Simulation summary

Co3Si (P63/mmc), gallium-for-silicon substitution, 1 in every 6 substituted by r2SCAN -> unit cell dimension a 4.923 Å, lattice parameter c 4.074 Å, mean dopant-site bond length (CN = 12) 2.498 Å, change in average atomic volume 5.555 %
(010) PbSnSTe surface (Cm), thickness t = 4.3 Å by HSE06 -> calculated band gap 1.9 eV
TiCu4ZnAl2 (P4/mmm) by vdW-DF-cx -> density of electronic states g(E) within roughly 0.4 eV on either side of the Fermi level 0.394 states/eV per atom
Cd5B3O9Cl (Cm), neutral vacancy on the boron sublattice (site 2 of 2), vs. pure elements, 36 atoms/cell by HSE06 -> E_form 8.6 eV
(100) La3Cu2Sn2 surface (Immm), thickness t = 6.6 Å by LDA (remark: doubtful) -> E_vac − E_F 3.5 eV
cotunnite HfO2 (Pnma), W substituting for Hf, 1 in 8 by r2SCAN+rVV10 -> energy of substitution 6.7 eV
CaRuFeP2 (I-4m2), tellurium-for-phosphorus substitution, 1 in every 10 substituted by r2SCAN+rVV10 -> energy of substitution 2.2 eV
Ta3VSe10 (Pm) by rev-vdW-DF2 -> conduction-band effective mass 1.02 m₀